Simulation summary

r-BN, free-standing 2D crystal, number of layers: 1 by HSE06@PBE → VBM depth below vacuum 6.6 eV